Calculated properties

transition-state theory on rev-vdW-DF2//r²SCAN+rVV10 run on bare TiN(100) surface, reaction [C2H6N]* + RuCpEt(CO)2 → [C2H6N]Ru(C5H5)Et(CO)* + CO (RuCpEt(CO)2 = dicarbonyl(cyclopentadienyl)(ethyl)ruthenium) at a full inhibitor layer of bis(dimethylamino)dimethylsilane (bound by SiMe2(NMe2)2 → SiC4H12N* + C2H6N*; 1.1 per nm²), 1.78 nm² cell, gas at 10 Pa (remark: not checked against measurements; an unconfirmed saddle; its electronic state is in doubt; with estimated vibrations) finished: log10 of the net rate per site in s⁻¹, ignoring competing reactions (150 °C) = -24.2, log10 of the net rate per site in s⁻¹, ignoring competing reactions (250 °C) = -20.0, log10 of the net rate per site in s⁻¹, ignoring competing reactions (350 °C) = -17.1
r²SCAN+rVV10 run on amorphous HfO2 with 6.7 F per nm², reaction MoCl5 → MoCl4* + Cl* at a full inhibitor layer of butanethiol (bound by BuSH + F* → C4H9S* + HF; 4.2 per nm²), less one molecule per cell,, 1.19 nm² cell (remark: not checked against measurements; in the adsorbed product the ligand only bridges to the surface; one patch of a glass that a learned potential made; the slab has a lower form) finished: reaction energy (from the separated reactants to the adsorbed products) = -0.38 eV
r²SCAN+rVV10 run on amorphous SiO2 surface with an OH density of 4.1 nm⁻², reaction O-H* + Ru(EtCp)2 → O-Ru(EtCp)* + EtCpH (Ru(EtCp)2 = bis(ethylcyclopentadienyl)ruthenium) at a full inhibitor layer of phenylphosphonic acid (bound by PhPO3H2 + OH* → PC6H6O3* + H2O; 3.4 per nm²), 1.45 nm² cell (remark: not checked against measurements; a structure isn't fully relaxed; from a constrained structure, not a true saddle; one patch of a glass that a learned potential made; the slab has a lower form) finished: transition-state energy (relative to the separated reactants) = 9.50 eV, activation barrier (from the adsorbed state) = 10.19 eV
rev-vdW-DF2//r²SCAN+rVV10 run on bare W(110), H2 adsorbed on a full inhibitor layer of trimethoxy(phenyl)silane (bound by SiPh(OMe)3 → SiC9H13O3* + ½ H2; 1.3 per nm²), 1.48 nm² cell (remark: r2SCAN+rVV10 missed its lab check on layers' densities and losses; some of the layer's molecules broke further as it was packed) finished: molecular adsorption energy (negative if bound) = -0.10 eV